DFT results

## Zr-Pt-Zn compound ZrPt₃Zn₂ [P3̄m1, trigonal]
r2SCAN results
states at the Fermi level: 0.33 per eV per atom

## Sr₆Bi₂AsS [P2₁/c, monoclinic]
r²SCAN+rVV10 results
mean Bader basin volume (Sr): 23.6 Å³
mean Bader basin volume (Bi): 68.6 Å³
mean Bader basin volume (As): 47.7 Å³
mean Bader basin volume (S): 38.7 Å³

## Fe-Co-Zn compound Fe₂Co₃Zn [Cmmm, orthorhombic]
r2SCAN results
plasma frequency: 6.06 eV
rms Fermi velocity: 6.25 ×10⁵ m/s
resistivity times mean free path: 12.2 ×10⁻¹⁶ Ω m²
lowest plasma frequency: 5.95 eV
highest plasma frequency: 6.20 eV
resistivity times mean free path along best axis: 11.4 ×10⁻¹⁶ Ω m²

## Rb3AgMn2Br9 [P-3m1]
HSE06 results
computed band gap: 0.0 eV

## Sr2Ni3IrGe4 [P-4m2]
r2SCAN results
formation energy: -0.5 eV/atom

## yttrium scandium oxide Y₃ScO [Pm3̄m, cubic]
r2SCAN results
plasma frequency: 2.42 eV
rms Fermi velocity: 2.46 ×10⁵ m/s
resistivity times mean free path: 21.7 ×10⁻¹⁶ Ω m²

## Sc-Mg-Ag compound ScMg₆Ag [P4/mmm, tetragonal]
r2SCAN results
interband ε2 (0.5 eV): 92
interband ε2 (0.75 eV): 55
interband ε2 (1 eV): 55
interband ε2 (1.25 eV): 45
interband ε2 (1.5 eV): 33
interband ε2 (2 eV): 20

## KBr7 [Cmcm]
r²SCAN+rVV10 results
electrons per atom (filled shells, K 3p): 6.0
band centre from the valence band top (filled shells, K 3p): -12.69 eV
electrons per atom (filled shells, Br 4p): 5.1
band centre from the valence band top (filled shells, Br 4p): -2.29 eV

## Ba2AgZnN [P21/m]
r²SCAN+rVV10 results
site moments (N): 0.04 μB

## V-Rh-Ir compound V₄Rh₄Ir₅ [I4/m, tetragonal]
r2SCAN results
reflectance (450 nm): 69 %
reflectance (550 nm): 69 %
reflectance (633 nm): 69 %
reflectance (650 nm): 69 %

## C₁₆H₁₂Br₂CuN₄ [P1̄, triclinic]
r²SCAN+rVV10 results
field gradient Vzz (Cu): 14.8 ×10²¹ V/m²
field gradient's asymmetry (Cu): 1
quadrupole coupling size (Cu): 78.9 MHz
highest NQR line (Cu): 45.6 MHz

## lanthanum platinum copper silicide La₂PtCuSi₄ [Amm2, orthorhombic]
r2SCAN results
states at the Fermi level per eV per atom of its element (La 5d): 0.29
states at the Fermi level per eV per atom of its element (La 4f): 0.070
states at the Fermi level per eV per atom of its element (Pt 5d): 0.14
states at the Fermi level per eV per atom of its element (Cu 3d): 0.080
states at the Fermi level per eV per atom of its element (Si 3p): 0.18

## sodium gold tin telluride NaAuSnTe₂ [P2/c, monoclinic]
r²SCAN+rVV10 results
resistivity times mean free path along worst axis: 433 ×10⁻¹⁶ Ω m²

## VCoIrZn [F-43m]
r2SCAN results
permittivity at 633 nm (ε1): 26
permittivity at 633 nm (ε2): 40

## AgPb₂TeO₆ [R3, rhombohedral]
r2SCAN results
electrons per atom (filled shells, Te 5s): 0.8
band centre from the Fermi level (filled shells, Te 5s): -10.11 eV
electrons per atom (filled shells, Te 5p): 1.3
band centre from the Fermi level (filled shells, Te 5p): -5.89 eV
electrons per atom (filled shells, O 2p): 5.0
band centre from the Fermi level (filled shells, O 2p): -3.11 eV

## NbSbO5 [C2/c]
r2SCAN results
field gradient Vzz (Nb): -23.9 ×10²¹ V/m²
field gradient's asymmetry (Nb): 0.49
quadrupole coupling size (Nb): 185 MHz
highest NQR line (Nb): 30.2 MHz
field gradient Vzz (Sb): 9.01 ×10²¹ V/m²
field gradient's asymmetry (Sb): 0.72

## CaFeZrNbO₇ [Cc, monoclinic]
HSE06 results
sizes of the largest moments within atomic spheres (Fe): 4.03 μB
sizes of the largest moments within atomic spheres (O): 0.17 μB

## LuSc3(BO3)4 [P-1]
r2SCAN results
energy above hull: 6 meV/atom
cohesive energy: 7.05 eV/atom
density: 4.38 g/cm³

## Cu2FeV3(PO4)6 [P1]
r²SCAN+U results
magnetisation: 0.14 T
spin polarisation at Fermi level: -100 %

## YMo₆Se₄S₄ [P1, triclinic]
r2SCAN results
nearest neighbours (Mo–S): 2.41 Å
nearest neighbours (Mo–Se): 2.54 Å
nearest neighbours (Y–S): 2.70 Å

## TeO₃ [Pna2₁, orthorhombic]
r²SCAN + spin-orbit coupling results
valence spin splitting: 1 meV
conduction spin splitting: 0.00 meV

## La4MgGa [Pm]
r2SCAN results
magnetisation: 0.041 T
spin polarisation at Fermi level: 0.0 %

## La-Cu-In compound La₂CuIn [Fm3̄m, cubic]
r2SCAN results
interband ε2 (3 eV): 10
interband ε2 (5 eV): 6.2

## W-Ni-Pd compound WNi₄Pd [F4̄3m, cubic]
r2SCAN results
colour CIELAB (L*): 86
colour CIELAB (a*): -7
colour CIELAB (b*): 7
colour CIELAB (C*): 10